Relaxed structures from a DFT study of Mn on Zr's site in HfZrO4 (P-1)

They can include metastable forms and reference structures, such as a clean host or a free molecule. Learned potentials proposed many of the starting structures, and made any amorphous part.

A periodic cell (Hf12MnO48Zr11, charge +3, atomic moments summing to 2 μB), relaxed in r2SCAN with forces of up to 0.37 eV/Å left:
72
Lattice="-6.0065 5.1987 -5.2178 -6.0416 -5.2094 -5.2139 -3.3502 0.0228 10.493" pbc="T T T"
Mn -10.036 0.367 -7.07
O -8.725 -0.818 -7.041
Hf -7.383 -2.437 -6.286
O -9.233 1.664 -6.191
O -11.001 -0.084 -5.461
O -6.305 -3.916 -5.064
O -6.273 1.268 -5.13
O -11.493 1.253 -4.977
O -8.162 -1.715 -4.457
O -8.107 3.413 -4.465
Hf -9.804 2.414 -4.068
Hf -9.726 -2.948 -4.031
Zr -6.936 -0.216 -3.728
Zr -6.828 4.909 -3.653
Zr -12.149 -0.233 -3.515
O -8.657 0.887 -3.438
O -10.504 -1.415 -2.78
O -5.379 -1.377 -2.734
O -5.226 3.834 -2.64
O -5.836 1.321 -2.501
O -5.642 -3.918 -2.433
O -10.962 1.336 -2.445
O -7.685 -0.924 -1.826
O -2.526 -0.94 -1.802
O -7.652 4.227 -1.841
O -12.796 -0.906 -1.682
Zr -9.391 0.184 -1.527
Zr -4.237 0.195 -1.514
Zr -14.538 0.236 -1.402
Hf -6.514 -2.38 -1.099
Hf -6.53 2.738 -1.115
O -8.168 -3.523 -0.755
O -8.178 1.702 -0.807
O -3.05 1.73 -0.777
O -10.02 -1.309 -0.116
O -4.923 -1.314 -0.104
O -10.458 1.263 0.142
O -5.317 1.363 0.14
O -7.215 -1.773 0.81
O -7.08 3.43 0.777
O -12.322 -1.769 0.876
Hf -8.953 -2.831 1.129
Hf -8.907 2.381 1.116
Zr -11.098 -0.237 1.478
Zr -6.035 -0.228 1.543
O -12.832 0.895 1.779
O -7.754 0.868 1.822
O -7.825 -4.337 1.894
O -2.519 0.867 1.872
O -4.431 -1.379 2.523
O -9.672 -1.366 2.555
O -9.528 3.823 2.567
O -10.108 -3.867 2.815
O -10.08 1.337 2.76
O -4.886 1.285 2.78
O -6.765 -0.909 3.426
Zr -8.474 0.217 3.748
Zr -3.329 0.176 3.771
Hf -5.584 -2.393 4.181
Hf -10.644 2.825 4.155
Hf -5.557 2.755 4.175
O -7.3 -3.472 4.482
O -7.277 1.712 4.477
O -9.158 -1.279 5.146
O -3.985 -1.302 5.165
O -9.123 3.922 5.196
O -4.46 1.266 5.391
O -6.332 -1.721 6.056
Hf -8.061 -2.745 6.334
Hf -8.003 2.383 6.378
Zr -5.126 -0.225 6.796
O -6.86 0.868 7.092

A periodic cell (Hf24MnO96Zr23, charge +3, atomic moments summing to 2 μB), relaxed in r2SCAN with forces of up to 0.29 eV/Å left:
144
Lattice="4.2063 -10.4216 -5.2528 -4.2767 -10.3946 5.2606 -6.9153 -0.0147 -10.4522" pbc="T T T"
Zr -3.636 -10.716 -14.202
O -2.435 -9.028 -12.903
O -4.377 -11.313 -12.271
O -4.315 -6.059 -12.246
Mn -0.987 -9.589 -12.031
Hf -3.212 -12.856 -11.657
O -0.517 -11.179 -11.521
Hf -3.216 -7.526 -11.498
O -4.89 -13.899 -11.282
O -4.852 -8.683 -11.242
O -1.505 -11.753 -10.678
O -6.716 -16.928 -10.556
O -6.708 -11.706 -10.564
O -6.702 -6.502 -10.551
O -6.704 -1.305 -10.605
O -1.971 -9.171 -10.414
O -3.794 -12.172 -9.713
O -3.915 -17.372 -9.642
O -3.895 -6.953 -9.621
Hf -5.65 -18.378 -9.403
Hf -5.604 -13.224 -9.376
Hf -5.638 -8.029 -9.351
Hf -5.612 -2.838 -9.367
Hf -0.482 -7.99 -9.326
Zr -7.868 -15.827 -8.922
Zr -2.725 -15.829 -8.945
Zr -7.83 -10.643 -8.916
Zr -2.734 -10.617 -8.922
Zr -7.84 -5.447 -8.928
Zr -2.696 -5.421 -8.912
O -4.443 -14.73 -8.653
O -4.428 -9.534 -8.653
O 0.686 -9.526 -8.709
O -4.413 -4.329 -8.644
O -6.227 -11.771 -7.952
O -1.142 -11.787 -8.019
O -6.413 -1.494 -8.035
O -6.292 -16.972 -7.937
O -6.241 -6.579 -7.937
O -1.098 -6.581 -7.943
O -6.75 -14.251 -7.705
O -1.612 -14.283 -7.722
O -6.737 -9.064 -7.713
O -1.628 -9.06 -7.746
O -6.74 -3.944 -7.71
O 1.667 -11.324 -7.09
O -3.441 -16.489 -7.031
O -8.547 -11.302 -6.998
O -3.436 -11.303 -7.043
O -8.578 -6.123 -7.011
O -3.4 -6.077 -6.999
Zr -0.037 -10.209 -6.771
Zr -5.185 -15.394 -6.733
Zr -5.155 -10.195 -6.747
Zr -5.147 -5.001 -6.739
Hf -2.194 -17.943 -6.35
Hf -7.398 -12.813 -6.289
Hf -2.275 -12.817 -6.316
Hf -7.375 -7.587 -6.311
Hf -2.242 -7.606 -6.298
O -4.095 -18.939 -6.11
O -3.938 -3.433 -6.055
O -9.111 -13.865 -5.996
O -3.997 -13.89 -5.993
O -3.965 -8.677 -6.023
O 1.171 -8.711 -6.044
O -9.038 -8.749 -5.92
O -0.733 -11.702 -5.364
O -5.861 -16.879 -5.297
O -0.692 -16.893 -5.348
O -5.829 -11.679 -5.307
O -5.816 -6.489 -5.323
O -0.669 -6.493 -5.331
O -6.317 -14.32 -5.072
O -1.183 -14.343 -5.114
O -6.283 -9.129 -5.116
O -1.159 -9.143 -5.122
O -6.233 -3.908 -5.096
O -1.121 -3.945 -5.106
O -3.037 -17.369 -4.462
O 2.068 -12.132 -4.481
O -2.997 -1.709 -4.49
O -3.073 -12.135 -4.419
O -2.988 -6.967 -4.397
O 2.136 -6.94 -4.446
O -8.185 -12.078 -4.335
Hf -4.747 -13.249 -4.123
Hf 0.373 -13.234 -4.149
Hf -4.703 -8.01 -4.135
Hf 0.423 -8.039 -4.145
Hf -4.665 -2.877 -4.088
Zr -6.948 -10.556 -3.797
Zr -1.831 -15.847 -3.713
Zr -1.844 -10.638 -3.712
Zr -1.768 -5.475 -3.677
O -3.554 -14.745 -3.421
O 1.559 -14.737 -3.443
O -3.62 -9.572 -3.415
O 1.604 -9.506 -3.41
O -3.49 -4.336 -3.422
O -8.686 -9.544 -3.167
O -0.254 -16.988 -2.728
O -0.269 -11.767 -2.737
O -5.328 -6.557 -2.708
O -0.199 -6.581 -2.712
O -5.746 -11.732 -2.582
O -0.752 -19.483 -2.479
O -5.816 -14.287 -2.459
O -0.753 -14.27 -2.495
O -0.752 -9.067 -2.501
O -5.928 -9.047 -2.476
O -0.704 -3.857 -2.505
O -2.554 -16.533 -1.811
O -2.607 -11.33 -1.806
O -2.514 -6.096 -1.784
Zr -4.232 -15.424 -1.492
Zr 0.826 -15.404 -1.536
Zr -4.288 -10.182 -1.484
Zr 0.847 -10.181 -1.524
Zr -4.225 -4.972 -1.486
Zr 0.859 -4.968 -1.505
Hf -1.392 -18.031 -1.069
Hf -1.373 -12.797 -1.083
Hf -1.355 -7.611 -1.071
Hf -1.345 -2.391 -1.105
Hf -6.409 -12.965 -0.941
O -3.079 -13.894 -0.767
O -3.093 -8.689 -0.787
O -3.065 -3.463 -0.795
O -4.912 -11.697 -0.074
O -0.264 -14.336 0.128
O -5.427 -9.114 0.127
O -0.267 -9.13 0.122
O -0.262 -3.924 0.114
O -0.279 -19.54 0.164
O -2.11 -12.136 0.819
O -2.113 -6.958 0.818
Hf -3.801 -13.202 1.135
Hf -3.815 -8.029 1.125
Zr -6.059 -10.612 1.55
O -2.667 -14.72 1.839
O -2.644 -9.522 1.841
O -4.479 -11.755 2.525
Zr -3.371 -10.198 3.747

A periodic cell (Hf24MnO96Zr23, charge +1, atomic moments summing to 2.1 μB), relaxed in r2SCAN with forces of up to 0.10 eV/Å left:
144
Lattice="4.2063 -10.4216 -5.2528 -4.2767 -10.3946 5.2606 -6.9153 -0.0147 -10.4522" pbc="T T T"
Zr -3.598 -10.649 -14.172
O -2.399 -9.171 -12.865
O -4.327 -11.321 -12.297
Mn -0.846 -10.356 -12.287
O -4.319 -6.107 -12.281
Hf -3.12 -12.759 -11.559
Hf -3.124 -7.618 -11.566
O -4.851 -13.882 -11.27
O -4.849 -8.695 -11.263
O -1.582 -11.512 -10.68
O -6.73 -16.905 -10.568
O -6.716 -11.697 -10.578
O -6.713 -6.496 -10.575
O -6.683 -1.287 -10.565
O -2.172 -8.959 -10.183
O -3.881 -12.152 -9.668
O -3.911 -6.924 -9.681
O -3.928 -17.384 -9.649
Hf -5.616 -13.231 -9.388
Hf -5.619 -8.026 -9.377
Hf -5.573 -2.83 -9.396
Hf -5.651 -18.437 -9.339
Hf -0.505 -8.051 -9.331
Zr -2.735 -15.838 -8.958
Zr -2.704 -10.638 -8.958
Zr -2.696 -5.432 -8.957
Zr -7.875 -15.839 -8.934
Zr -7.848 -10.64 -8.937
Zr -7.834 -5.428 -8.936
O -4.455 -14.747 -8.666
O -4.434 -9.524 -8.653
O -4.417 -4.329 -8.665
O 0.703 -9.523 -8.648
O -6.308 -17.004 -7.957
O -6.256 -11.772 -7.965
O -1.135 -11.782 -7.996
O -6.247 -6.554 -7.962
O -1.127 -6.582 -7.967
O -6.119 -1.318 -7.959
O -6.759 -14.27 -7.728
O -1.647 -14.277 -7.738
O -6.747 -9.054 -7.72
O -1.607 -9.072 -7.692
O -6.722 -3.808 -7.735
O -3.501 -16.566 -7.063
O 1.692 -11.312 -7.055
O -8.568 -11.292 -7.023
O -3.439 -11.305 -7.041
O -8.555 -6.089 -7.012
O -3.427 -6.087 -7.035
Zr -5.158 -10.189 -6.754
Zr -5.154 -4.978 -6.753
Zr -5.193 -15.398 -6.744
Zr -0.024 -10.203 -6.74
Hf -2.288 -18.009 -6.348
Hf -7.394 -12.802 -6.323
Hf -2.272 -12.81 -6.328
Hf -7.387 -7.594 -6.305
Hf -2.26 -7.592 -6.306
O -4.274 -19.351 -6.048
O -9.11 -13.88 -6.019
O -3.98 -13.906 -6.029
O -9.083 -8.699 -5.971
O -3.974 -8.674 -6.021
O 1.171 -8.693 -6.033
O -3.953 -3.465 -6.04
O -0.756 -16.916 -5.379
O -0.71 -11.702 -5.356
O -5.844 -16.871 -5.336
O -5.814 -11.696 -5.345
O -5.826 -6.469 -5.334
O -0.688 -6.48 -5.349
O -1.177 -14.354 -5.121
O -6.312 -14.327 -5.107
O -6.295 -9.133 -5.102
O -1.16 -9.133 -5.102
O -6.264 -3.879 -5.109
O -1.157 -3.917 -5.132
O -3.085 -17.398 -4.507
O 2.118 -6.931 -4.463
O -3.032 -12.154 -4.426
O -8.141 -12.138 -4.434
O 2.114 -12.145 -4.444
O -3.018 -6.935 -4.419
O -2.988 -1.723 -4.447
Hf 0.391 -13.231 -4.152
Hf -4.74 -13.237 -4.137
Hf -4.727 -8.018 -4.134
Hf 0.409 -8.022 -4.146
Hf -4.695 -2.793 -4.15
Zr -1.861 -15.859 -3.727
Zr -6.921 -10.65 -3.722
Zr -1.835 -10.636 -3.711
Zr -1.811 -5.417 -3.71
O -3.583 -14.76 -3.439
O 1.567 -14.733 -3.442
O -8.7 -9.585 -3.368
O -3.583 -9.538 -3.419
O 1.61 -9.507 -3.429
O -3.545 -4.301 -3.429
O -0.269 -16.969 -2.752
O -5.412 -11.766 -2.711
O -0.248 -11.765 -2.744
O -5.373 -6.571 -2.708
O -0.233 -6.561 -2.739
O -0.754 -19.464 -2.482
O -5.872 -14.255 -2.481
O -0.756 -14.266 -2.51
O -5.907 -9.068 -2.468
O -0.725 -9.057 -2.497
O -0.713 -3.849 -2.511
O -2.588 -16.523 -1.827
O -7.757 -11.297 -1.816
O -2.559 -11.287 -1.796
O -2.541 -6.079 -1.801
Zr -4.294 -15.384 -1.503
Zr 0.848 -15.375 -1.528
Zr -4.28 -10.185 -1.495
Zr 0.86 -10.181 -1.529
Zr -4.258 -4.966 -1.511
Zr 0.877 -4.987 -1.538
Hf -1.392 -17.997 -1.079
Hf -6.519 -12.794 -1.059
Hf -1.375 -12.797 -1.092
Hf -1.366 -7.588 -1.088
Hf -1.336 -2.389 -1.086
O -3.095 -13.878 -0.801
O -3.093 -8.666 -0.793
O -3.06 -3.463 -0.794
O -4.943 -11.677 -0.099
O -0.274 -14.324 0.107
O -5.431 -9.119 0.133
O -0.268 -9.121 0.112
O -0.241 -3.923 0.105
O -0.297 -19.519 0.159
O -2.13 -12.138 0.803
O -2.127 -6.925 0.804
Hf -3.85 -13.21 1.101
Hf -3.833 -8.015 1.106
Zr -6.068 -10.619 1.552
O -2.682 -14.722 1.804
O -2.658 -9.513 1.817
O -4.479 -11.752 2.522
Zr -3.376 -10.174 3.736

A periodic cell (Hf24MnO96Zr23, charge -1, atomic moments summing to 3.9 μB), relaxed in r2SCAN:
144
Lattice="4.2063 -10.4216 -5.2528 -4.2767 -10.3946 5.2606 -6.9153 -0.0147 -10.4522" pbc="T T T"
Zr -3.576 -10.672 -14.154
O -2.402 -9.161 -12.898
O -4.34 -11.317 -12.263
O -4.297 -6.12 -12.258
Mn -0.814 -10.277 -12.21
Hf -3.116 -12.78 -11.557
Hf -3.088 -7.669 -11.527
O -4.862 -13.888 -11.262
O -4.855 -8.689 -11.262
O -6.723 -11.702 -10.563
O -1.583 -11.653 -10.611
O -6.709 -6.502 -10.564
O -6.683 -1.296 -10.579
O -6.729 -16.907 -10.549
O -2.153 -9.034 -10.216
O -3.901 -12.15 -9.66
O -3.915 -6.932 -9.658
O -3.92 -17.378 -9.638
Hf -5.61 -13.232 -9.372
Hf -0.482 -8.079 -9.414
Hf -5.605 -8.034 -9.364
Hf -5.592 -2.845 -9.367
Hf -5.635 -18.459 -9.326
Zr -2.687 -10.617 -8.98
Zr -7.854 -15.856 -8.905
Zr -2.727 -15.847 -8.941
Zr -7.843 -10.642 -8.92
Zr -2.691 -5.453 -8.947
Zr -7.823 -5.439 -8.918
O -4.461 -14.753 -8.659
O -4.458 -9.551 -8.656
O 0.707 -9.552 -8.656
O -4.418 -4.343 -8.655
O -1.119 -11.773 -7.971
O -1.114 -6.584 -7.969
O -6.256 -1.432 -7.987
O -6.278 -17.012 -7.934
O -6.261 -11.78 -7.948
O -6.245 -6.58 -7.946
O -6.76 -14.273 -7.708
O -1.64 -14.261 -7.734
O -6.758 -9.065 -7.706
O -1.594 -9.082 -7.691
O -6.731 -3.884 -7.707
O -3.447 -16.483 -7.02
O -8.566 -11.292 -7.001
O -3.429 -11.292 -7.029
O 1.704 -11.31 -7.044
O -8.552 -6.097 -7
O -3.415 -6.094 -7.02
Zr -5.18 -15.398 -6.729
Zr -5.151 -10.195 -6.746
Zr -0.023 -10.198 -6.747
Zr -5.147 -4.992 -6.74
Hf -2.346 -18.043 -6.301
Hf -7.394 -12.807 -6.296
Hf -2.269 -12.798 -6.324
Hf -7.381 -7.605 -6.292
Hf -2.239 -7.605 -6.318
O -4.037 -19.079 -6.017
O -9.113 -13.882 -6.018
O -3.986 -13.879 -6.024
O -9.098 -8.68 -5.994
O -3.962 -8.676 -6.025
O 1.176 -8.685 -6.032
O -3.954 -3.466 -6.039
O -5.843 -16.873 -5.322
O -0.716 -16.906 -5.344
O -5.821 -11.694 -5.329
O -0.697 -11.7 -5.345
O -5.812 -6.488 -5.33
O -0.675 -6.491 -5.345
O -6.307 -14.331 -5.091
O -1.174 -14.342 -5.114
O -6.282 -9.136 -5.096
O -1.146 -9.137 -5.097
O -6.267 -3.921 -5.099
O -1.147 -3.929 -5.125
O -3.037 -17.355 -4.41
O -8.144 -12.159 -4.399
O -3.021 -12.151 -4.415
O 2.118 -12.157 -4.439
O -2.998 -6.951 -4.413
O 2.136 -6.95 -4.435
O -2.974 -1.748 -4.423
Hf -4.739 -13.233 -4.125
Hf 0.401 -13.234 -4.147
Hf -4.72 -8.021 -4.123
Hf 0.422 -8.03 -4.137
Hf -4.715 -2.788 -4.147
Zr -1.837 -15.851 -3.71
Zr -6.939 -10.639 -3.694
Zr -1.821 -10.639 -3.704
Zr -1.814 -5.425 -3.706
O -3.568 -14.742 -3.42
O 1.567 -14.747 -3.436
O -8.657 -9.551 -3.423
O -3.55 -9.537 -3.417
O 1.603 -9.528 -3.424
O -3.544 -4.323 -3.429
O -0.252 -16.975 -2.722
O -5.384 -11.768 -2.703
O -0.239 -11.77 -2.732
O -5.357 -6.561 -2.72
O -0.224 -6.568 -2.731
O -0.754 -19.465 -2.477
O -5.873 -14.252 -2.471
O -0.737 -14.26 -2.492
O -5.853 -9.057 -2.474
O -0.72 -9.059 -2.49
O -0.701 -3.857 -2.501
O -2.557 -16.493 -1.781
O -7.707 -11.255 -1.769
O -2.545 -11.289 -1.783
O -2.532 -6.081 -1.789
Zr -4.295 -15.396 -1.505
Zr 0.854 -15.383 -1.507
Zr -4.276 -10.18 -1.495
Zr 0.868 -10.187 -1.516
Zr -4.27 -4.987 -1.506
Zr 0.899 -5.003 -1.525
Hf -1.385 -17.998 -1.066
Hf -6.526 -12.782 -1.059
Hf -1.372 -12.802 -1.077
Hf -1.358 -7.591 -1.08
Hf -1.336 -2.397 -1.082
O -3.095 -13.875 -0.791
O -3.075 -8.67 -0.789
O -3.059 -3.472 -0.792
O -4.936 -11.685 -0.094
O -0.279 -14.332 0.126
O -5.396 -9.128 0.148
O -0.268 -9.128 0.122
O -0.243 -3.932 0.117
O -0.293 -19.533 0.159
O -2.127 -12.147 0.822
O -2.11 -6.942 0.82
Hf -3.846 -13.224 1.109
Hf -3.834 -8.009 1.109
Zr -6.064 -10.625 1.552
O -2.674 -14.738 1.813
O -2.662 -9.527 1.818
O -4.475 -11.76 2.521
Zr -3.378 -10.176 3.745

A periodic cell (Hf24MnO96Zr23, charge -2, atomic moments summing to 4.8 μB), relaxed in r2SCAN:
144
Lattice="4.2063 -10.4216 -5.2528 -4.2767 -10.3946 5.2606 -6.9153 -0.0147 -10.4522" pbc="T T T"
Zr -3.56 -10.644 -14.145
O -2.591 -9.04 -13.031
O -4.297 -6.12 -12.26
O -4.343 -11.305 -12.246
Mn -0.874 -10.255 -11.995
Hf -3.096 -7.668 -11.561
Hf -3.128 -12.789 -11.547
O -4.872 -13.889 -11.258
O -4.871 -8.68 -11.266
O -6.742 -16.901 -10.557
O -6.729 -11.702 -10.559
O -6.706 -6.501 -10.56
O -6.676 -1.297 -10.572
O -1.614 -11.747 -10.526
O -2.128 -9.084 -10.273
O -3.937 -12.142 -9.651
O -3.908 -6.946 -9.653
O -3.926 -17.363 -9.649
Hf -5.622 -13.236 -9.363
Hf -0.475 -8.07 -9.421
Hf -5.601 -8.04 -9.362
Hf -5.6 -2.838 -9.351
Hf -5.646 -18.475 -9.334
Zr -2.693 -10.637 -8.965
Zr -7.849 -15.86 -8.906
Zr -2.73 -15.857 -8.94
Zr -7.843 -10.644 -8.917
Zr -2.693 -5.457 -8.949
Zr -7.821 -5.442 -8.913
O -4.458 -14.744 -8.653
O -4.455 -9.554 -8.652
O 0.7 -9.561 -8.666
O -4.423 -4.349 -8.653
O -1.109 -6.583 -7.971
O -6.286 -1.437 -7.968
O -6.25 -16.97 -7.938
O -6.266 -11.779 -7.942
O -1.113 -11.775 -7.945
O -6.245 -6.587 -7.944
O -6.766 -14.266 -7.704
O -1.632 -14.26 -7.731
O -6.759 -9.07 -7.706
O -1.6 -9.08 -7.707
O -6.733 -3.894 -7.697
O -3.434 -16.469 -7.007
O -8.569 -11.291 -6.997
O -3.43 -11.294 -7.019
O 1.71 -11.302 -7.037
O -8.547 -6.089 -6.999
O -3.413 -6.101 -7.022
Zr -5.18 -15.399 -6.73
Zr -5.163 -10.199 -6.73
Zr -0.023 -10.201 -6.75
Zr -5.144 -4.994 -6.73
Hf -2.329 -18.034 -6.298
Hf -7.398 -12.804 -6.286
Hf -2.262 -12.8 -6.315
Hf -7.382 -7.609 -6.287
Hf -2.239 -7.609 -6.321
O -4.011 -19.032 -6.003
O -9.119 -13.886 -6.013
O -3.983 -13.872 -6.025
O -9.117 -8.654 -6.035
O -3.956 -8.685 -6.024
O 1.169 -8.677 -6.046
O -3.946 -3.485 -6.022
O -5.844 -16.883 -5.322
O -0.706 -16.902 -5.34
O -5.834 -11.695 -5.322
O -0.686 -11.698 -5.338
O -5.802 -6.496 -5.329
O -0.673 -6.503 -5.35
O -6.306 -14.337 -5.092
O -1.168 -14.341 -5.113
O -6.279 -9.132 -5.097
O -1.147 -9.141 -5.105
O -1.12 -3.955 -5.109
O -6.274 -3.949 -5.093
O -3.022 -17.351 -4.387
O -8.155 -12.174 -4.397
O -3.006 -12.155 -4.412
O 2.122 -12.159 -4.434
O -2.994 -6.957 -4.415
O 2.138 -6.959 -4.434
O -2.967 -1.767 -4.404
Hf -4.738 -13.222 -4.122
Hf 0.412 -13.229 -4.145
Hf -4.724 -8.03 -4.124
Hf 0.423 -8.036 -4.141
Hf -4.717 -2.798 -4.14
Zr -1.831 -15.843 -3.704
Zr -1.815 -10.64 -3.701
Zr -1.809 -5.434 -3.705
Zr -7.002 -10.634 -3.649
O -8.676 -9.529 -3.482
O 1.566 -14.751 -3.438
O -3.56 -14.735 -3.416
O 1.565 -9.559 -3.445
O -3.537 -9.535 -3.419
O -3.536 -4.34 -3.422
O -0.248 -16.977 -2.724
O -5.307 -11.773 -2.715
O -0.237 -11.776 -2.726
O -5.35 -6.557 -2.721
O -0.219 -6.572 -2.731
O -0.761 -19.464 -2.501
O -5.871 -14.26 -2.474
O -0.732 -14.261 -2.488
O -0.729 -9.056 -2.489
O -5.842 -9.047 -2.476
O -0.698 -3.857 -2.489
O -2.551 -16.484 -1.774
O -7.595 -11.306 -1.778
O -2.532 -11.281 -1.775
O -2.524 -6.084 -1.781
Zr -4.292 -15.398 -1.502
Zr 0.854 -15.388 -1.506
Zr -4.282 -10.192 -1.505
Zr 0.865 -10.189 -1.518
Zr -4.263 -4.987 -1.507
Zr 0.897 -5.001 -1.52
Hf -1.382 -18.003 -1.074
Hf -6.509 -12.783 -1.068
Hf -1.372 -12.803 -1.075
Hf -1.357 -7.596 -1.076
Hf -1.334 -2.391 -1.071
O -3.092 -13.874 -0.79
O -3.077 -8.67 -0.792
O -3.056 -3.47 -0.793
O -4.924 -11.692 -0.084
O -0.303 -19.544 0.099
O -0.285 -14.334 0.129
O -5.394 -9.134 0.142
O -0.272 -9.131 0.126
O -0.246 -3.931 0.126
O -2.124 -12.155 0.829
O -2.107 -6.948 0.826
Hf -3.846 -13.231 1.115
Hf -3.834 -8.015 1.104
Zr -6.066 -10.634 1.546
O -2.671 -14.742 1.818
O -2.666 -9.537 1.805
O -4.476 -11.762 2.527
Zr -3.384 -10.172 3.738

A periodic cell (Hf24MnO96Zr23, atomic moments summing to 2.9 μB), relaxed in r2SCAN:
144
Lattice="4.2063 -10.4216 -5.2528 -4.2767 -10.3946 5.2606 -6.9153 -0.0147 -10.4522" pbc="T T T"
Zr -3.585 -10.65 -14.158
O -2.387 -9.15 -12.883
O -4.315 -11.308 -12.278
O -4.306 -6.11 -12.265
Mn -0.801 -10.288 -12.245
Hf -3.1 -12.747 -11.543
Hf -3.107 -7.653 -11.524
O -4.85 -13.874 -11.264
O -4.864 -8.685 -11.26
O -6.728 -16.905 -10.555
O -6.717 -11.697 -10.568
O -1.555 -11.556 -10.644
O -6.72 -6.494 -10.566
O -6.68 -1.286 -10.554
O -2.199 -8.999 -10.186
O -3.876 -12.147 -9.658
O -3.937 -6.907 -9.664
O -3.923 -17.386 -9.631
Hf -5.604 -13.227 -9.38
Hf -0.532 -8.094 -9.393
Hf -5.617 -8.02 -9.364
Hf -5.57 -2.819 -9.373
Hf -5.652 -18.434 -9.327
Zr -2.697 -10.597 -8.967
Zr -7.866 -15.844 -8.912
Zr -2.729 -15.841 -8.944
Zr -7.845 -10.637 -8.926
Zr -7.829 -5.426 -8.924
Zr -2.698 -5.448 -8.949
O -4.459 -14.751 -8.661
O 0.693 -9.553 -8.663
O -4.468 -9.54 -8.653
O -4.414 -4.321 -8.649
O -6.26 -11.772 -7.953
O -1.13 -11.777 -7.978
O -1.129 -6.595 -7.972
O -6.296 -17 -7.941
O -6.251 -6.55 -7.948
O -6.109 -1.3 -7.937
O -6.759 -14.267 -7.716
O -1.646 -14.272 -7.731
O -1.599 -9.081 -7.682
O -6.763 -9.048 -7.706
O -6.722 -3.8 -7.723
O -3.482 -16.53 -7.04
O -8.568 -11.292 -7.009
O -3.433 -11.289 -7.023
O 1.7 -11.309 -7.042
O -8.555 -6.089 -6.998
O -3.422 -6.08 -7.017
Zr -5.154 -10.187 -6.751
Zr -5.19 -15.399 -6.734
Zr -0.024 -10.2 -6.743
Zr -5.15 -4.975 -6.744
Hf -2.358 -18.065 -6.332
Hf -7.39 -12.803 -6.308
Hf -2.273 -12.8 -6.327
Hf -7.385 -7.595 -6.292
Hf -2.25 -7.597 -6.312
O -4.131 -19.243 -6.086
O -9.109 -13.873 -6.005
O -3.984 -13.89 -6.027
O -9.084 -8.7 -5.959
O -3.973 -8.665 -6.023
O 1.175 -8.688 -6.03
O -3.952 -3.458 -6.035
O -0.756 -16.927 -5.364
O -5.847 -16.878 -5.328
O -5.81 -11.695 -5.334
O -0.703 -11.703 -5.347
O -5.823 -6.472 -5.328
O -0.681 -6.485 -5.346
O -1.177 -14.358 -5.114
O -6.31 -14.331 -5.095
O -6.29 -9.134 -5.093
O -1.152 -9.134 -5.095
O -6.262 -3.889 -5.101
O -1.153 -3.922 -5.126
O -3.085 -17.405 -4.473
O 2.126 -6.934 -4.45
O -3.023 -12.16 -4.414
O 2.122 -12.152 -4.43
O -8.132 -12.138 -4.412
O -3.005 -6.943 -4.411
O -2.971 -1.743 -4.427
Hf -4.736 -13.241 -4.132
Hf 0.393 -13.235 -4.147
Hf -4.72 -8.018 -4.125
Hf 0.416 -8.023 -4.14
Hf -4.702 -2.784 -4.139
Zr -1.861 -15.877 -3.731
Zr -6.907 -10.648 -3.707
Zr -1.826 -10.639 -3.706
Zr -1.814 -5.419 -3.702
O -3.581 -14.765 -3.436
O 1.568 -14.735 -3.433
O -8.68 -9.572 -3.357
O -3.56 -9.538 -3.417
O 1.613 -9.514 -3.424
O -3.55 -4.314 -3.425
O -0.263 -16.971 -2.738
O -5.399 -11.772 -2.703
O -0.24 -11.768 -2.735
O -5.376 -6.576 -2.711
O -0.229 -6.562 -2.732
O -0.755 -19.464 -2.476
O -5.87 -14.256 -2.472
O -0.75 -14.264 -2.501
O -5.868 -9.074 -2.476
O -0.717 -9.059 -2.491
O -0.707 -3.853 -2.499
O -2.578 -16.516 -1.812
O -7.73 -11.266 -1.786
O -2.549 -11.29 -1.788
O -2.542 -6.082 -1.792
Zr -4.295 -15.396 -1.505
Zr 0.851 -15.37 -1.515
Zr -4.27 -10.183 -1.49
Zr 0.865 -10.183 -1.518
Zr -4.274 -4.986 -1.502
Zr 0.893 -4.993 -1.523
Hf -1.39 -17.996 -1.072
Hf -6.518 -12.794 -1.051
Hf -1.372 -12.802 -1.083
Hf -1.362 -7.587 -1.082
Hf -1.337 -2.394 -1.075
O -3.095 -13.881 -0.794
O -3.079 -8.67 -0.786
O -3.06 -3.471 -0.787
O -4.936 -11.683 -0.094
O -0.271 -14.325 0.119
O -5.412 -9.131 0.14
O -0.274 -9.122 0.12
O -0.235 -3.921 0.118
O -0.297 -19.522 0.164
O -2.129 -12.14 0.814
O -2.124 -6.924 0.814
Hf -3.848 -13.215 1.11
Hf -3.839 -8.01 1.106
Zr -6.066 -10.621 1.557
O -2.676 -14.724 1.817
O -2.66 -9.514 1.826
O -4.473 -11.756 2.532
Zr -3.376 -10.174 3.745
